Calculated properties

Within r2SCAN, harmonic, MgHoO3 (No. 62) (element: O) is found to have an RMS displacement of O along one axis at 298 K (r2SCAN) of 0.082 Å.